Q: What does HSE06 give for the point defect W_i in Aurivillius-phase W2Bi2O9 [#60] (remark: further charges may be stable)?
A: The E(+6/+5) - E_VBM is 1.84 eV, the E_CBM - E(+6/+5) is 1.73 eV, the E(+5/+4) - E_VBM is 1.98 eV, the E_CBM - E(+5/+4) is 1.59 eV, the E(+4/+2) - E_VBM is 2.59 eV and the E_CBM - E(+4/+2) is 0.98 eV.

Task: estimate the r2SCAN result for N_O-Al_Ga in β-gallium sesquioxide (remark: Al_Ga–N_O(+3) has rearranged away from the named sites).
Answer: E(+3/+1) - E_VBM 0.08 eV

Task: estimate the r²SCAN with HSE06 band edges result for the point defect P_Si in Nd4Na5Si4O16F [#82] (under the most favorable growth conditions for the defect).
Answer: defect formation energy with EF halfway between the VBM and CBM -0.58 eV

Task: estimate the PBE0 result for H_i-C_Al in sapphire (aluminum(III) oxide) (remark: C_Al–H_i(-2) has rearranged away from the named sites).
Answer: E(0/−2) - E_VBM 6.05 eV